## RbPuGeS<sub>4</sub> (P-1)
r²SCAN+rVV10 results
m*<sub>DOS</sub> (electrons): 9.4 m₀
effective conduction band density of states (300 K): 7.3e+20 cm⁻³
E(next same-spin CB) − E(lowest CB): 0.09 eV
ΔE from CBM to opposite-spin CBM: 1.11 eV
effective mass of a hole (m*<sub>h</sub>): 32 m₀
m<sub>dh</sub>*: 10 m₀

## C<sub>10</sub>H<sub>8</sub>Br<sub>2</sub>N<sub>2</sub>Pd (C2/c)
r²SCAN+rVV10 results
m*<sub>DOS</sub> (electrons): 8.9 m₀
effective conduction band density of states (300 K): 6.7e+20 cm⁻³
spacing of the two lowest CBs: 0.00 eV
effective mass of a hole (m*<sub>h</sub>): 5.9 m₀
m<sub>dh</sub>*: 7.5 m₀
effective valence band density of states (300 K): 5.2e+20 cm⁻³